DFT results

- Mg5Au3 in I4/mcm: r2SCAN meta-GGA ε_2 at 3 eV excluding the intraband (Drude) term 6.7, ε_2 at 5 eV excluding the intraband (Drude) term 2.7
- As2 Ba1 Zn1 in Cmcm, no. 63: r2SCAN+rVV10 electron occupation of the 5p subshell per barium atom 6.0, centroid of the occupied Ba 5p PDOS (E_F = 0) -13.79 eV, electron occupation of the 3d subshell per zinc atom 10, centroid of the occupied Zn 3d PDOS (E_F = 0) -7.67 eV, electron occupation of the 4s subshell per arsenic atom 1.8, centroid of the occupied As 4s PDOS (E_F = 0) -10.83 eV
- Ba2PbIrO6 in C2/m: r2SCAN meta-GGA V/N 15.9 Å³ per atom
- Cd1 Cl6 in P-1, no. 2: r2SCAN+rVV10 shifted to the HSE06 gap refractive index (589 nm, 32° from c) 1.70, principal refractive index at 589 nm (30° from a) 1.72, principal refractive index at 589 nm (29° from b) 2.49
- Ac1 Ba2 O6 U1 in P21/c, no. 14: r2SCAN+U shifted to the HSE06 gap E_onset (direct absorption, α = 1/μm) 5.49 eV, computed optical absorption onset relative to E_g 1.60 eV, E_onset (direct absorption, α = 10/μm) 5.74 eV, direct optical absorption coefficient α at λ = 589 nm 0.00 per μm, ideal solar cell efficiency for a 0.5 μm thick absorber with direct absorption only 0.0 %
- In5 Ta1 Ti6 in Cmmm, no. 65: r2SCAN meta-GGA tantalum electric field gradient (V_zz) 24.4 ×10²¹ V/m², η of the EFG at Ta 0.98, magnitude of C_Q(Ta) 1867 MHz, highest-frequency Ta NQR line 359 MHz
- Ga3 Mn1 Y3 in C2/m, no. 12: r2SCAN meta-GGA V/N 22.5 Å³ per atom
- Au1 Pd1 Sb4 in P21/c, no. 14: r2SCAN meta-GGA V/N 24.2 Å³ per atom